A Mo-for-vanadium substitution in Nb6VAl (Pm-3, No. 200) (1/4 substitution) was studied in HSE06 hybrid DFT, where its substitution energy equals -0.15 eV.
Within r2SCAN meta-GGA, the (110) surface plane of TiCu2Ga (Fm-3m, No. 225) (6.3 Å slab) is found to have a surface energy of 1.78 J/m2.
An Al-for-Pt substitution in Ba2PtZn3Ga4 (P-4m2, No. 115) (1/4 substitution) was studied in HSE06 hybrid DFT (remark: doubtful), where its substitution energy equals 0.94 eV.
The (100) surface plane of RbCl2 (I4/mmm, No. 139) (6.7 Å slab) was studied in HSE06 hybrid DFT, where its electron affinity equals 2.93 eV.
Zr4InN2 (Cmcm, No. 63) was studied in DFT (PBEsol) (remark: doubtful: it relaxed to a cell whose proportions differ from the given one's by over 8%), where its density of states within about 0.4 eV of the Fermi level equals 0.390 states/eV per atom.
The (110) surface plane of BaMg3 (Fm-3m, No. 225) (11.0 Å slab) was studied in vdW-DF-cx, where its density of states within about 0.2 eV of the Fermi level equals 0.752 states/eV per atom.
Within DFT (PBEsol), Cs3Au2Br (P4/mmm) is found to have a volume of 37.1 Å³/atom.
The (010) surface plane of Nb5Al (Cmmm, No. 65) (20.4 Å slab) was studied in r2SCAN+SOC, where its work function equals 4.79 eV.